First-principles data

We ran DFT (PBEsol) on the Hg3 S1 Te2 (112̄0) surface in No. 156 (film 8.9 angstroms in thickness) (remark: doubtful: the cells may differ in a second way, such as a distortion that only some of them made, so their differences needn't come from the stated change) and found that its surface energy is 0.11 J/m2.

We ran DFT (PBEsol) on a (0 1 0) slab of thenardite (sodium sulphate) in No. 70 (film 4.9 angstroms in thickness) and found that its surface energy is 0.29 J/m2.

When the ordered MgS₀.₅Se₀.₅ (112̄0) surface in No. 156 (film 6.2 angstroms in thickness) is calculated with DFT (PBE), the surface energy is 0.48 J/m2.

We ran PET-MAD-S 1.6 (machine-learned potential) on the As2 Ga3 P1 (1 0 0) surface in No. 44 (film 8.0 angstroms in thickness) and found that its surface energy is 0.73 J/m2.

When the Hf1 N4 Nb3 (1 0 0) surface in No. 44 (film 7.5 angstroms in thickness) is calculated with DFT (PBE), the surface energy is 2.46 J/m2.

We ran DFT (PBE) on the Co1 Ge2 Ni1 (0 1 0) surface in No. 26 (film 17.8 angstroms in thickness) and found that its surface energy is 1.79 J/m2.

We ran DFT (LDA) on the Ge2 Pb1 Si1 (112̄0) surface in No. 160 (film 6.3 angstroms in thickness) (remark: doubtful: it includes the strain energy of another functional's geometry) and found that its surface energy is 0.61 J/m2.

We ran DFT (LDA) on the cristobalite silica (0 0 1) surface in No. 92 (film 8.6 angstroms in thickness) and found that its surface energy is 2.29 J/m2. Measurements on SiO2 (phase not stated) find a mean surface energy of 0.307 J/m² (silica).

We ran DFT (PBEsol) on the Co1 Cu1 (112̄0) surface in No. 166 (film 6.2 angstroms in thickness) and found that its surface energy is 2.33 J/m2.

When the As1 P1 Sn1 Zn1 (0 1 0) surface in No. 9 (film 12.2 angstroms in thickness) is calculated with DFT (LDA) (remark: doubtful: it includes the strain energy of another functional's geometry), the surface energy is 0.80 J/m2.

We ran DFT (PBE) on the titanium digermanide (0 1 0) surface in No. 71 (film 5.3 angstroms in thickness) (remark: doubtful: it includes the strain energy of another functional's geometry) and found that its surface energy is 1.33 J/m2.

We ran DFT (PBEsol) on the Au2 Bi2 In1 Sn1 (112̄0) surface in No. 160 (film 9.4 angstroms in thickness) and found that its surface energy is 0.55 J/m2.

When the Ga1 O3 Sc1 (112̄0) surface in No. 148 (film 10.4 angstroms in thickness) is calculated with DFT (LDA) (remark: doubtful: it includes the strain energy of another functional's geometry), the surface energy is 1.65 J/m2.

We ran DFT (PBEsol) on the tetragonal tungsten disilicide (0 0 1) surface (film 11.7 angstroms in thickness) and found that its surface energy is 2.82 J/m2.

We ran DFT (PBEsol) on the Ge6 Ti2 W1 (0 0 1) surface in No. 21 (film 20.1 angstroms in thickness) and found that its surface energy is 1.68 J/m2.

When the dicopper antimonide (0 0 1) surface in No. 129 (film 12.3 angstroms in thickness) is calculated with DFT (PBEsol) (remark: doubtful: it includes the strain energy of another functional's geometry), the surface energy is 0.82 J/m2.

When the La1 P2 Ru2 (1 0 1) surface in No. 139 (film 3.8 angstroms in thickness) is calculated with DFT (LDA) (remark: doubtful: it includes the strain energy of another functional's geometry), the surface energy is 1.91 J/m2.

We ran DFT (LDA) on the (001) surface of AgCu in P4/nmm (7.2 Å film) (remark: doubtful: it includes the strain energy of another functional's geometry) and found that its surface energy is 1.26 J/m2.

We ran DFT (PBE) on the (100) surface of TaAsP in C2/m (16.1 Å film) and found that its surface energy is 1.56 J/m2.

When the δ-hafnium nitride (0 0 1) surface (film 11.3 angstroms in thickness) is calculated with WC (remark: doubtful: it includes the strain energy of another functional's geometry), the surface energy is 1.73 J/m2.

When the rock-salt cadmium oxide (1 1 0) surface (film 20.3 angstroms in thickness) is calculated with DFT (PBE), the surface energy is 1.15 J/m2. When CdO (Fm-3m) is measured, the mean surface energy is 0.5 J/m² (rough surface enthalpy from heat of dissolution of powder, heat of solution calorimetry).

When the epsilon-Ag₃Sn (1 0 0) surface in No. 59 (film 4.8 angstroms in thickness) is calculated with DFT (PBE) (remark: doubtful: it includes the strain energy of another functional's geometry), the surface energy is 0.66 J/m2.

When the orthorhombic lanthanum gallate (0 0 1) surface in No. 62 (film 5.5 angstroms in thickness) is calculated with DFT (PBEsol), the surface energy is 1.16 J/m2.

When the Ni1 Pt1 Si2 (0 1 0) surface in No. 26 (film 17.3 angstroms in thickness) is calculated with PET-OMat-S (machine-learned potential), the surface energy is 1.84 J/m2.